Computed values

DFT-r2SCAN gives the YbGaAlSe₂S₂(110) surface in P4 a work function of 5.06 eV.
DFT-r2SCAN gives the (01-15) surface of ScTi2Tc4 in R-3m a work function of 3.82 eV.
DFT-r2SCAN predicts that the (111) face of AcRhSi₃ (actinium rhodium silicide) in C2/m has a work function of 3.42 eV.
DFT-r2SCAN gives the (010) face of Mn₃Os₂Si (manganese osmium silicide) in Immm a work function of 4.72 eV.
DFT-r2SCAN gives the (011̄8) face of LuPa₃N₄ (lutetium protactinium nitride) in R3̄m a work function of 2.33 eV.
DFT-r2SCAN gives the (101̄4) face of Sc₂BiSe (scandium bismuth selenide) in R3̄m a work function of 3.54 eV.
DFT-r2SCAN gives the MgCu2-type CeOs₂(100) surface a work function of 3.60 eV.
DFT-r2SCAN predicts that the (011) surface of HfW2O6 in P21/c has a work function of 4.38 eV.
DFT-r2SCAN gives the Sc₂TeS(101̄4) surface in R3̄m a work function of 3.00 eV.
DFT-r2SCAN predicts that the (001) surface of LaPd2Sn in Pmma has a work function of 3.73 eV.
DFT-r2SCAN gives the (104) surface of ScFe4Co3 in P4/mmm a work function of 4.45 eV.
DFT-r2SCAN gives the (103) face of Cu-Ga-Al compound Cu₃Ga₂Al₂ in P4/mmm a work function of 4.41 eV.